Computed values

When the gas-phase dissociation SiF4(NMe3)⁻ (in loosely held pieces) → SiF3(NMe3) + F⁻ is calculated with ωB97M-V//ωB97X-D3(BJ) (remark: not checked against measurements; the ion is at best metastable; a dipole-bound anion wouldn't show in this basis), the dissociation energy at 0 K is 2.67 eV.
When the gas-phase dissociation BMe3(PH3)⁻ (in loosely held pieces) → BMe2(PH3) + CH3⁻ is calculated with ωB97M-V//ωB97X-D3(BJ) (remark: not checked against measurements; the ion is at best metastable; a dipole-bound anion wouldn't show in this basis), the dissociation energy at 0 K is 3.48 eV.
We ran ωB97M-V//ωB97X-D3(BJ) on the gas-phase dissociation MoHCl⁺ (rearranged) → MoH + Cl⁺ (remark: not checked against measurements) and found that its dissociation energy at 0 K is 8.89 eV.
We ran ωB97M-V//ωB97X-D3(BJ) on the gas-phase dissociation AlH(NHMe)⁻ → AlH + NHMe⁻ (remark: not checked against measurements) and found that its dissociation energy at 0 K is 3.28 eV.
We ran ωB97M-V//ωB97X-D3(BJ) on the gas-phase dissociation Zn(MeCp)⁻ (rearranged) → Zn + MeCp⁻ (remark: not checked against measurements) and found that its dissociation energy at 0 K is 0.73 eV.
We ran ωB97M-V//ωB97X-D3(BJ) on the gas-phase dissociation SbCl2(NHMe)⁺ → SbCl(NHMe) + Cl⁺ (remark: not checked against measurements; the ion is at best metastable) and found that its dissociation energy at 0 K is 7.83 eV.
We ran ωB97M-V//ωB97X-D3(BJ) on the gas-phase dissociation GeCl3(NH2)⁻ → GeCl3⁻ + NH2 (remark: not checked against measurements) and found that its dissociation energy at 0 K is 1.13 eV.
We ran ωB97M-V//ωB97X-D3(BJ) on the gas-phase dissociation RhCp(CO)(PH3)⁺ → RhCp(PH3) + CO⁺ (remark: not checked against measurements; a ground state's spin is unsure) and found that its dissociation energy at 0 K is 9.75 eV.
When the dissociation of gaseous SiFBr2⁺ into SiBr2 and F⁺ is calculated with ωB97M-V//ωB97X-D3(BJ) (remark: not checked against measurements), the dissociation energy at 0 K is 14.10 eV.
We ran ωB97M-V//ωB97X-D3(BJ) on the gas-phase dissociation WO2H(OiPr)⁻ → W(O)H(OiPr) + O⁻ (remark: not checked against measurements) and found that its dissociation energy at 0 K is 7.07 eV.
When the gas-phase dissociation TaF5(NMe3)⁻ → TaF4(NMe3)⁻ (as loosely held pieces) + F is calculated with ωB97M-V//ωB97X-D3(BJ) (remark: not checked against measurements), the dissociation energy at 0 K is 5.82 eV.
We ran ωB97M-V//ωB97X-D3(BJ) on the gas-phase dissociation PtO2⁻ → PtO⁻ + O (remark: not checked against measurements; unsure, as CCSD(T) disagrees) and found that its dissociation energy at 0 K is 5.21 eV.
We ran ωB97M-V//ωB97X-D3(BJ) on the gas-phase dissociation ZnMe(OMe)⁺ → Zn(OMe)⁺ + CH3 (remark: not checked against measurements) and found that its dissociation energy at 0 K is 2.61 eV.
We ran ωB97M-V//ωB97X-D3(BJ) on the gas-phase dissociation AlHFCl⁺ → AlHF⁺ + Cl (remark: not checked against measurements) and found that its dissociation energy at 0 K is 1.32 eV.
When the gas-phase dissociation TiCp(OH)3⁺ → TiCp(OH)2⁺ + OH is calculated with ωB97M-V//ωB97X-D3(BJ) (remark: not checked against measurements), the dissociation energy at 0 K is 2.40 eV.
We ran ωB97M-V//ωB97X-D3(BJ) on the gas-phase dissociation GaCpMe2⁺ → GaCpMe + CH3⁺ (remark: not checked against measurements) and found that its dissociation energy at 0 K is 5.14 eV.
We ran ωB97M-V//ωB97X-D3(BJ) on loss of O⁻ from gaseous SeOF2⁻ to give SeF2 (remark: not checked against measurements) and found that its dissociation energy at 0 K is 4.93 eV.
We ran ωB97M-V//ωB97X-D3(BJ) on the gas-phase dissociation SbFBr2⁻ → SbFBr + Br⁻ (remark: not checked against measurements) and found that its dissociation energy at 0 K is 1.46 eV.
When the gas-phase dissociation SiH2(tBu)⁺ → SiH(tBu)⁺ + H is calculated with ωB97M-V//ωB97X-D3(BJ) (remark: not checked against measurements), the dissociation energy at 0 K is 3.82 eV.
When the gas-phase dissociation GeCl2⁺ → GeCl + Cl⁺ is calculated with ωB97M-V//ωB97X-D3(BJ) (remark: not checked against measurements), the dissociation energy at 0 K is 6.92 eV.
We ran ωB97M-V//ωB97X-D3(BJ) on the dissociation of gaseous MoOF2⁺ into MoF2 and O⁺ (remark: not checked against measurements) and found that its dissociation energy at 0 K is 10.82 eV.
We ran ωB97M-V//ωB97X-D3(BJ) on the gas-phase dissociation Ir(OAc)2⁺ → Ir(OAc) + OAc⁺ (rearranged) (remark: not checked against measurements; a ground state's spin is unsure) and found that its dissociation energy at 0 K is 4.75 eV.
When the gas-phase dissociation BN⁺ → N + B⁺ (parent molecule: boron mononitride) is calculated with ωB97M-V//ωB97X-D3(BJ) (remark: not checked against measurements), the dissociation energy at 0 K is 1.69 eV.
We ran ωB97M-V//ωB97X-D3(BJ) on MnOBr⁻(g) → MnBr⁻(g) + O(g) (remark: not checked against measurements) and found that its dissociation energy at 0 K is 5.10 eV.